DFT results

Compound & Space group & Case & Theory & Remark & Result \\
\hline
TiGe$_2$O$_6$ & C2, monoclinic & - & PBEsol & doubtful & mean nearest-neighbour (NN) spacing 1.754 Å; mean interatomic distance between germanium and its 4 nearest neighbouring atoms 1.753 Å \\
MnP-type NiSi & - & (100) surface plane, 5.2 Å film & PBE & - & mean nearest-neighbour (NN) spacing 2.288 Å; slab thickness d between the centres of the outermost atoms 4.243 Å; minimum distance between any two atoms 2.275 Å \\
In$_2$GaAlN$_4$ & P3m1, trigonal & (11$\bar{2}$0) surface plane, 6.7 Å film & PBE & - & mean nearest-neighbour (NN) spacing 1.938 Å; slab thickness d between the centres of the outermost atoms 5.415 Å; minimum distance between any two atoms 1.813 Å \\
M-YNbO$_4$ & - & (010) surface plane, 16.6 Å film & PBE & - & mean nearest-neighbour (NN) spacing 1.945 Å; slab thickness d between the centres of the outermost atoms 15.79 Å; minimum distance between any two atoms 1.846 Å \\
Bi2O2Se & I4/mmm & (100) surface, 3.9 Å film & PBEsol & - & mean nearest-neighbour (NN) spacing 2.270 Å; slab thickness d between the centres of the outermost atoms 1.977 Å; minimum distance between any two atoms 2.101 Å \\
B1 RbF & - & (001) surface plane, 8.6 Å film & r2SCAN & - & mean nearest-neighbour (NN) spacing 2.787 Å; slab thickness d between the centres of the outermost atoms 5.610 Å; minimum distance between any two atoms 2.770 Å \\
CoNbO$_4$ & C2/m, monoclinic & (001) surface plane, 12.2 Å film & PBEsol & - & mean nearest-neighbour (NN) spacing 1.841 Å; slab thickness d between the centres of the outermost atoms 10.49 Å; minimum distance between any two atoms 1.771 Å \\
ReRh & - & (110) film, about 10 Å thick ({100} on the underlying cubic axes), with Pt for the outermost Rh & PBE & - & mean nearest-neighbour (NN) spacing 2.626 Å; vertical distance between the top and bottom atoms 7.585 Å; nearest-neighbour separation between a substitutional atom and the host film 2.649 Å \\
Al$_2$In$_3$GaTe$_2$Se$_4$ & - & sheet & PBEsol & - & mean nearest-neighbour (NN) spacing 2.560 Å; vertical distance between the top and bottom atoms 5.319 Å; unit cell dimension a 3.957 Å; b 20.55 Å; mean interatomic distance between indium and its 4 nearest neighbouring atoms 2.696 Å; mean interatomic distance between aluminum and its 4 nearest neighbouring atoms 2.574 Å \\
BiInSe$_2$Te & R3m, rhombohedral & sheet, 1 layer & PBE+D3(BJ) & - & mean nearest-neighbour (NN) spacing 2.848 Å; vertical distance between the top and bottom atoms 7.017 Å; unit cell dimension a 4.130 Å \\
zinc-blende InSb & F-43m & (110) surface, 6.8 Å film & LDA & - & mean nearest-neighbour (NN) spacing 2.799 Å; slab thickness d between the centres of the outermost atoms 5.118 Å; minimum distance between any two atoms 2.788 Å \\
PtNiGe2 & P21/m & (010) surface, 5.4 Å film & PBEsol & - & mean nearest-neighbour (NN) spacing 2.357 Å; slab thickness d between the centres of the outermost atoms 3.573 Å; minimum distance between any two atoms 2.296 Å \\
MgAg2 & C2/m & (110) surface, 11.9 Å film & PBE & - & mean nearest-neighbour (NN) spacing 2.844 Å; slab thickness d between the centres of the outermost atoms 10.94 Å; minimum distance between any two atoms 2.779 Å \\
tetragonal WSi2 & I4/mmm & (100) surface, 8.1 Å film & PBE & - & mean nearest-neighbour (NN) spacing 2.564 Å; slab thickness d between the centres of the outermost atoms 6.395 Å; minimum distance between any two atoms 2.525 Å \\
CaMoO4 & I41/a & (001) surface, 13.8 Å film & LDA & - & mean nearest-neighbour (NN) spacing 1.863 Å; slab thickness d between the centres of the outermost atoms 12.85 Å; minimum distance between any two atoms 1.741 Å \\
orthorhombic GeS & Pnma & sheet, 3 layers & rev-vdW-DF2 & - & mean nearest-neighbour (NN) spacing 2.443 Å; vertical distance between the top and bottom atoms 13.19 Å; mean spacing of neighbouring layers 5.283 Å \\